According to hybrid DFT (HSE06), anatase (TiO$_{2}$) has a calculated electronic band gap of 3.7 eV. Experiment gives TiO2 (I41/amd) a band gap of 3.2 eV (anatase).

According to DFT (r2SCAN), ScRhSnAl4 in P4/mmm (+0.5% biaxial strain in the (100) plane) has a volume per atom of 18 Å^3/atom.

According to DFT (r2SCAN), CuNiCl3I in P1 (remark: not the ground state) has an electronic density of states near the Fermi level (within about 0.2 eV) of 0.328 states/eV per atom, a near-E$_{F}$ spin polarization of -79.36 % and a largest local spin magnetic moment μ$_{spin}$ of 1.561 μB.

At the hybrid DFT (HSE06) level, CdAgPS$_{4}$ in I-4 (at the lattice parameters of NaCdPS$_{4}$) shows an effective mass of electrons of 0.26 m₀.

At the DFT (PBEsol) level, Ni$_{2}$CoIrSc$_{4}$ in R-3m shows a formation energy from the elements of -0.6 eV/atom.

According to HSE12, rutile VO$_{2}$ in P4$_{2}$/mnm (uniaxially strained by -1.5% along [110]) has a total magnetic moment per atom of 0.3 Bohr magnetons per atom.

At the DFT (LDA) level, LiInO2 in R-3m (remark: without LO-TO splitting) shows a highest optical phonon frequency at Γ of 832 cm-1.

According to HSE03, GaHf$_{4}$O$_{8}$ in F-43m (biaxial ε$_{∥}$ = -1%, (001) plane) has a calculated electronic band gap of 0.0 eV.

At the DFT (r2SCAN) level, AgCu2O4 in Imma (-1.5% biaxial strain in the (010) plane, other dimensions held) shows an optical reflectance for 589 nm light of 36.26 %, an index of refraction at 589 nm of 2.870, an extinction coefficient k at 589 nm of 1.742, an index of refraction at 193 nm of 1.704 and an extinction coefficient k at 193 nm of 1.063.

At the optB88-vdW level, Y$_{6}$N$_{5}$F in C2/m (biaxial ε$_{∥}$ = -2%, (001) plane) shows an electronic density of states near the Fermi level (within about 0.4 eV) of 0.203 states/eV per atom.

At the mBEEF level, NbMoO5 in P4/nmm shows a volume per atom of 14 Å^3/atom.

At the DD-PBE0 level, C$_{10}$H$_{18}$Br$_{2}$N$_{4}$S$_{2}$Sn in P-1 (P = 2 GPa) shows a calculated minimum vertical band gap of 5.526 eV.